DFT results

Compound  Case  Theory  Remark  Result
a-InGaZnO (In:Ga:Zn = 2:1:1)  In atom (bonded to 5 O; 3.12 Å from the defect) at interstitial H (charge -1; as H on metal; nearest metals Ga at 1.9 Å, In at 2.0 Å, Zn at 2.5 Å, In at 3.0 Å and In at 3.1 Å)  r2SCAN  such values missed their lab check, which had only other elements; a learned potential made the glass; usually not the lowest form at this charge  ¹¹⁵In quadrupolar coupling constant C_Q 179 MHz; quadrupole asymmetry parameter η 0.81
amorphous InGaZnO4 generated with a cooling rate of 270 K/ps  In atom (with a share of the trapped electrons; neighbours O at 2.07, 2.30 and 2.56 Å; H at 2.07 Å; nearest metal In at 2.84 Å; 1.93 Å from the defect) at an O vacancy holding one H (charge -1; as H on metal; the missing O was bonded to 2 In and 1 Zn; nearest metals In at 1.9 Å, In at 2.0 Å, In at 2.6 Å, Ga at 3.2 Å and Ga at 3.3 Å)  LAK on r²SCAN geometries  such values missed their lab check, which had only other elements; a learned potential made the glass; metals trap two of the electrons, and in HSE06 such forms are almost never as stable as charge +1; includes a lasting rearrangement of the glass  ¹¹⁵In quadrupolar coupling constant C_Q -487 MHz; quadrupole asymmetry parameter η 0.16
amorphous In-Ga-Zn oxide (In:Ga:Zn = 2:1:2)  In atom (bonded to 6 O; 3.45 Å from the defect) at interstitial H (charge -1; as a hydroxyl; nearest metals Zn at 2.3 Å, Zn at 2.4 Å, In at 2.5 Å, In at 2.7 Å and In at 3.3 Å)  HSE06 on r²SCAN geometries  such values missed their lab check, which had only other elements; a learned potential made the glass; metals trap two of the electrons, and in HSE06 such forms are almost never as stable as charge +1; includes a lasting rearrangement of the glass  ¹¹⁵In quadrupolar coupling constant C_Q -243 MHz
a-InGaZnO (In:Ga:Zn = 5:1:6)  In atom (bonded to 6 O; to 5 O without the defect; 3.76 Å from the defect) at an O vacancy (charge 0; the missing O was bonded to 1 In, 1 Ga and 1 Zn; nearest metals Ga at 1.5 Å, Zn at 1.7 Å, In at 2.4 Å, Zn at 3.2 Å and In at 3.7 Å)  HSE06 on r²SCAN geometries  such values missed their lab check, which had only other elements; a learned potential made the glass  ¹¹⁵In quadrupolar coupling constant C_Q 322 MHz
a-InGaZnO (In:Ga:Zn = 1:2:1)  In atom (bonded to 6 O; 3.80 Å from the defect) at an O vacancy (charge +2; the missing O was bonded to 1 In, 2 Ga and 1 Zn; nearest metals Ga at 2.4 Å, Zn at 2.5 Å, In at 2.5 Å, Ga at 2.8 Å and Ga at 3.6 Å)  LAK on r²SCAN geometries  such values missed their lab check, which had only other elements; a learned potential made the glass  ¹¹⁵In quadrupolar coupling constant C_Q -85 MHz
amorphous In-Zn oxide (In:Zn = 2:1)  In atom (bonded to 5 O at 2.06 to 2.23 Å), defect-free, quenched sample 2  LAK on r²SCAN geometries  such values missed their lab check, which had only other elements; a learned potential made the glass  ¹¹⁵In quadrupolar coupling constant C_Q 225 MHz
a-InGaZnO (In:Ga:Zn = 10:1:1)  In atom (bonded to 6 O at 2.09 to 2.57 Å), defect-free, quenched sample 1  r2SCAN  such values missed their lab check, which had only other elements; a learned potential made the glass  ¹¹⁵In quadrupolar coupling constant C_Q 205 MHz; quadrupole asymmetry parameter η 0.41
amorphous In-Ga-Zn oxide (In:Ga:Zn = 3:1:2)  In atom (bonded to 6 O at 2.07 to 2.24 Å), defect-free, quenched sample 3  LAK on r²SCAN geometries  such values missed their lab check, which had only other elements; a learned potential made the glass  ¹¹⁵In quadrupolar coupling constant C_Q -159 MHz